r2SCAN predicts that the 13 O atoms (those within 4 Å of the defect) at an O vacancy (charge +2; the missing O was bonded to 1 In, 1 Ga and 2 Zn; nearest metals Zn at 1.8 Å, Zn at 1.8 Å, Ga at 2.7 Å, In at 3.0 Å and Zn at 3.0 Å) in melt-quenched amorphous InGaZnO4 (quench rate 3 K/ps) (remark: not checked against measurements; a learned potential made the glass; includes a lasting rearrangement of the glass; without the cell's charged background, about 0.2 eV higher per unit of positive charge) has a mean initial-state chemical shift in O 1s binding energy with respect to the same sites in the defect-free host of 0.24 eV.